Simulation summary

Calculations on the third intermediate in the aqueous cleavage of the Ge-N bond of GeF3-NHGe(OH)3 (a cluster model of the oxidised surface of a nitride of Ge) by F⁻ (3 further explicit waters, etchant at 1 mol/L, associative path; at this point: adduct) with ωB97M-V/SMD//B3LYP-D4 yield a Ge-N Wiberg bond order (bond to the leaving group) of 0.46, an intrinsic atomic orbital charge on the central Ge of 1.81 e, an intrinsic atomic orbital charge on the leaving N of -0.89 e and a Ge-O Wiberg bond order (new bond) of 0.58.
Calculations on the second intermediate in the aqueous cleavage of the Ge-N bond of GeF3-NHGe(OH)3 (a cluster model of the oxidised surface of a nitride of Ge) by acid hydrolysis with H3O⁺ (3 further explicit waters, etchant at 1 mol/L, associative path; at this point: adduct) with ωB97M-V/SMD//B3LYP-D4 yield a Ge-N Wiberg bond order (bond to the leaving group) of 0.59, an intrinsic atomic orbital charge on the central Ge of 1.89 e, an intrinsic atomic orbital charge on the leaving N of -0.89 e and a Ge-O Wiberg bond order (new bond) of 0.63.